First-principles data

Formula; Space group; Method; Result; measured
tin(IV) oxide; P3₂21, No. 154; PBE; "G_H 6.57 GPa; Young's modulus (Voigt–Reuss–Hill average) 17.41 GPa; elastic modulus C11 21.65 GPa; elastic modulus C12 13.18 GPa; elastic modulus C13 10.06 GPa"; "SnO2 (P42/mnm): Young's modulus = 263 GPa (298 K); SnO2 (cassiterite (rutile structure), P42/mnm): shear modulus = 101.8 GPa (298 K, isotropic average)"
ZnSiO3; Pnma; rigid-ion Morse (force field); "G_H 117.1 GPa; Young's modulus (Voigt–Reuss–Hill average) 302.6 GPa; energy relative to the Cm phase -53.38 meV per atom; Poisson's ratio (Voigt–Reuss–Hill average) 0.292; polycrystalline longitudinal sound velocity 8.524 km/s; shear sound speed (polycrystalline) 4.620 km/s"; -
HfTaGe2Si2; C2; MACE-MPA-0 (machine-learned potential); "G_H 105.8 GPa; Young's modulus (Voigt–Reuss–Hill average) 263.2 GPa"; -
LiLaRu₂O₆; Imm2, No. 44; MACE-MPA-0 (machine-learned potential); "G_H 43.80 GPa; Young's modulus (Voigt–Reuss–Hill average) 119.9 GPa; Poisson's ratio (Voigt–Reuss–Hill average) 0.368; polycrystalline longitudinal sound velocity 5.762 km/s; shear sound speed (polycrystalline) 2.632 km/s; Debye temperature derived from elastic moduli 389.5 K"; -